With LDA on r²SCAN+rVV10 geometries, we obtain for a free-standing Hf0.5Zr0.5O2 slab (parent phase: polar orthorhombic Pca21, orientation: (010), cation layers: 6) (unpassivated surfaces, 1×2 in-plane supercell, polar direction c, Hf and Zr ordered in alternate layers) (remark: not checked against measurements; it may have no barrier to the lower form; only metastable) a size of the vacuum-level shift from one face to the other of 0.74 eV.
With r²SCAN+rVV10, we obtain for a (110) slab in vacuum with 10 cation layers cleaved from bulk rock-salt ZnO (space group Fm-3m) ((2×2) surface cell of 51 Å², 3 H2O adsorbed per side) (remark: not checked against measurements; sensitive to the arrangement of H) a size of the vacuum-level shift from one face to the other of 0.00 eV and a shift in bulk-based ionization potential from the bare-slab value (averaged over both surfaces) of -1.10 eV.